First-principles data

Cs2Se5 (P2_12_12_1, #19) by PBEsol+D3(BJ) => hole effective mass (harmonic mean over directions) 2.031 m₀
Ba2SrTi2SnO9 (Cmmm, #65) by vdW-DF (remark: doubtful) => hole effective mass (harmonic mean over directions) 1.303 m₀
wurtzite AlP by DFT (LDA) => hole effective mass (harmonic mean over directions) 0.439 m₀
C40 CrSi2 by DFT (LDA) => hole effective mass (harmonic mean over directions) 1.013 m₀; vs measured: hole mass = 5 m_e (C40, density-of-states, approximate)
SnO2 (P3_121, #152), (10-10) in-plane biaxial strain of +1%, no out-of-plane cell relaxation by DFT-PBE (remark: doubtful) => hole effective mass (harmonic mean over directions) 4.253 m₀
WMoS2Se2 (Pm, #6), under biaxial strain of +2% in the (001) plane by PBE+D3(BJ) => hole effective mass (harmonic mean over directions) 0.707 m₀, elastic strain energy 11.47 meV/atom, average in-plane stress (tensile positive) 4.779 GPa
YLuSi2O7 (C2/m, #12) by DFT-PBE (remark: doubtful) => hole effective mass (harmonic mean over directions) 2.671 m₀
SnWO5 (Cc), at 4 GPa by DFT (r2SCAN) (remark: doubtful) => hole effective mass (harmonic mean over directions) 7.194 m₀
Rb2PbCdBr6 (P4/mmm, #123) by DFT-PBEsol => hole effective mass (harmonic mean over directions) 0.184 m₀
AlTaO4 (Cmc21), +1.5% biaxial strain in the (001) plane by DFT-PBEsol (remark: doubtful) => hole effective mass (harmonic mean over directions) 1.137 m₀
cubic AlSb, under biaxial strain of +2.4% in the (111) plane by DFT-PBEsol => hole effective mass (harmonic mean over directions) 0.161 m₀, elastic strain energy 11.52 meV/atom, average in-plane stress (tensile positive) 2.565 GPa; vs measured: unstrained AlSb (F-43m): hole mass = 0.4 m_e (mean value)
Li2PbO2 (C2/c) by DFT (r2SCAN) (remark: doubtful) => hole effective mass (harmonic mean over directions) 1.597 m₀
CdSnSiGeO7 (P1, #1), -1.2% uniaxial strain parallel to [010] by mBJ (remark: doubtful) => hole effective mass (harmonic mean over directions) 2.268 m₀
ordered SnS1.5Se0.5, atomically thin sheet by WC => hole effective mass (harmonic mean over directions) 0.456 m₀
HfZrBr4Cl4 (P2) by DFT (LDA) (remark: doubtful) => hole effective mass (harmonic mean over directions) 1.526 m₀
Cu2InScO4 (P-3m1) by PBE+U+D3(BJ) (remark: doubtful) => hole effective mass (harmonic mean over directions) 1.951 m₀
CsS2O6 (R-3m) by DFT-PBE => hole effective mass (harmonic mean over directions) 0.843 m₀, VRH shear modulus G 58.19 GPa, modulus of elasticity (Hill average) 150.5 GPa, elastic stiffness c11 238.4 GPa, elastic stiffness c12 49.01 GPa
Mg4Ga2O7 (P6_3/mmc, #194) by DFT-PBE => hole effective mass (harmonic mean over directions) 2.578 m₀
ordered Sn0.25Ge0.75O2 (Immm, #71), uniaxial [010] strain of +1.6%, laterally clamped by PBE+D3(BJ) => hole effective mass (harmonic mean over directions) 1.374 m₀
ZrSnS2Se2 (P3m1, #156), -1% uniaxial strain parallel to [1-100] by DFT (LDA) (remark: doubtful: the gap is so narrow that the bands may be inverted) => hole effective mass (harmonic mean over directions) 0.274 m₀
CdZnCl2Br2 (Cm, #8), under biaxial strain of +2% in the (100) plane by r²SCAN+D3(BJ) (remark: doubtful) => hole effective mass (harmonic mean over directions) 1.429 m₀
ZrGeO4 (Pmn2_1, #31), (100) in-plane biaxial strain of +3%, no out-of-plane cell relaxation by MS2 => hole effective mass (harmonic mean over directions) 1.990 m₀, elastic strain energy 26.72 meV/atom, average in-plane stress (tensile positive) 12.04 GPa
Sn2SiGeO8 (Cmmm, #65) by DFT (r2SCAN) => hole effective mass (harmonic mean over directions) 1.402 m₀
ordered Ge0.5Si0.5O2 (Cc, #9), under biaxial strain of -1.6% in the (001) plane by revPBE (remark: doubtful) => hole effective mass (harmonic mean over directions) 4.059 m₀